At the r²SCAN+rVV10 level, the reaction Ru(dmbd)(CO)3 → RuC9H10O3* (in which its C bonds to the surface's O; Ru(dmbd)(CO)3 = tricarbonyl(2,3-dimethylbutadiene)ruthenium) on bare amorphous HfO2 (1.19 nm² cell) (remark: one patch of a glass that a learned potential made) shows a Bader charge of the reacting C atom at the transition state of 1.05 e.
At the r²SCAN+rVV10 level, the reaction Ru(acac)2(CO)2 → C12H13O6Ru* + H* (by C-H scission, with the H going to the surface's N; Ru(acac)2(CO)2 = bis(acetylacetonato)dicarbonylruthenium) at a full inhibitor layer of aniline (bound by aniline → C6H6N* + ½ H2; 4.5 per nm²), less one molecule per cell, on clean TiN(100) surface (supercell area of 1.78 nm²) (remark: not checked against measurements) shows a ΔE_rxn (separated reactants → adsorbed products) of 0.99 eV.